{"formula": "gaseous TiBr2", "case": "name: titanium dibromide", "xc": "binary-encounter-Bethe (BEB) theory on Hartree-Fock orbitals with an ωB97M-V threshold", "remark": "not checked against measurements; Hartree-Fock's electronic state may differ from DFT's", "peak total electron-impact ionization cross section [Å²]": 11.6, "electron energy at the peak of the ionization cross section [eV]": 62}
{"formula": "amorphous Ta2O5 with 4.7 OH per nm²", "case": "inhibitor layer of ethanol (bound by EtOH + OH* → C2H5O* + H2O), 1.27 nm² cell", "xc": "HSE06-D3(BJ)//r2SCAN+rVV10", "remark": "r2SCAN+rVV10 missed its lab check on layers' densities and losses; one patch of a glass that a learned potential made; the slab has a lower form", "saturation coverage (until sites run out or further molecules gain over 0.7 eV less than the first) [molecules per nm²]": 4.7}
{"formula": "BI* + H* -> HI* + B* step on the Cu(111) slab", "xc": "RPBE//rev-vdW-DF2", "remark": "not checked against measurements", "reaction energy (each species adsorbed separately) [eV]": 2.07}
{"formula": "Σ19 (32-50)[0001] symmetric tilt grain boundary in hcp Ru", "xc": "DFT-PBEsol", "remark": "not checked against measurements; a lower structure may exist; the work of separation may be too high; may not be converged", "work of separation [J/m²]": 6.07}
{"formula": "aqueous conversion of [Co(C2H3N3)(H2O)5]²⁺ (octahedral, quartet, ligand bound by 1 ring N, protonated at ring N) to [Co(C2H3N3)(H2O)4]²⁺ (trigonal bipyramidal, quartet, ligand bound by 1 ring N, protonated at ring N)", "case": "balanced by liquid water; ligand, in any protonation state: 1,2,3-triazole", "xc": "LC-ωPBE-D3(BJ)/SMD//B3LYP-D4 with no outer waters", "remark": "not checked against measurements", "standard Gibbs energy change at 25 °C [kJ/mol]": 14.4}
{"formula": "ordered Hf0.5Zr0.5O2", "sg": "Pc, #7", "case": "carbon atom occupying an oxygen lattice site (C_O), polar orthorhombic phase, Hf and Zr in alternate (001) planes, charge +1, spin 1/2, on the O site with 2 Hf and 2 Zr at a mean 2.19 Å, about C1 symmetry, nucleus: Hf with 6 O at 2.06 to 2.25 Å and 1 C at 2.36 Å, 2.36 Å from the atom with the most spin", "xc": "PBEsol on HSE06 geometries", "remark": "this charge is never the stable one; the isotropic part lacks core polarization", "isotropic ¹⁷⁷Hf hyperfine coupling a [MHz]": 70.8, "axial ¹⁷⁷Hf hyperfine coupling b (A∥ = a + 2b) [MHz]": 7.39}
{"formula": "an extra Na atom in amorphous TiO2", "case": "charge +1, mean over cells", "xc": "HSE06 on r2SCAN geometries", "remark": "not checked against measurements; a learned potential made the glass", "barrier to migrate 10 Å from its lowest site [eV]": 2.43}
{"formula": "silicon (001) (clean, 2x1 reconstruction)", "case": "band of the symmetric Si-Cl stretch of Cl bonded to Si (one mode per cell) at the reacting site after the step SiH2Cl2(g) → SiHCl2* + H* (at the two atoms of one dimer (bare Si and bare Ge)), in-plane cell area of 2.4 nm²", "xc": "rev-vdW-DF2", "remark": "not checked against measurements; the product may have lower forms", "infrared intensity (per cell, field normal to the surface) [km/mol]": 36}